According to MACE-MPA-0 (machine-learned potential), NbPd (Pmma) has a ΔEf of -0.28 eV atom⁻¹.
At the SevenNet-0+D3(BJ) (machine-learned potential) level, In2SeS (P2/m) shows a ΔEf of -0.55 eV atom⁻¹.
At the r2SCAN meta-GGA level, Lu4SnC2Sb (P-6m2) shows a ΔEf of -0.82 eV atom⁻¹.
According to r²SCAN+D3(BJ)-ATM, AsCu2Mg2P3Y2 (Cm, monoclinic) has a ΔEf of -1.05 eV atom⁻¹.
According to DFT (PBEsol), Al3CuGa2O8 (Imm2, orthorhombic) has a ΔEf of -2.28 eV atom⁻¹.
According to N12, In5As2PSO2 (Pmm2) has a ΔEf of -0.46 eV atom⁻¹.
At the r²SCAN+D3(BJ)-ATM level, Hg3SSe2 (P3m1, trigonal) shows a ΔEf of -0.24 eV atom⁻¹.
According to SevenNet-0 (machine-learned potential), C2CuGaHf4 (P-6m2, hexagonal) has a ΔEf of -0.68 eV atom⁻¹.
At the BEEF-vdW level, BaGe2LaRu2 (P4mm, tetragonal) shows a ΔEf of -0.54 eV atom⁻¹.
At the PET-OMAD-S (machine-learned potential) level, Ag3Ga (Pm-3m, cubic) shows a ΔEf of -0.03 eV atom⁻¹.
At the MACE-MPA-0 (machine-learned potential) level, Na2SbScTe4 (P2/m, monoclinic) shows a ΔEf of -0.85 eV atom⁻¹.
According to PBEsol+SOC, C40 tantalum digermanide (remark: doubtful: it includes the strain energy of another functional's geometry) has a ΔEf of -0.31 eV atom⁻¹.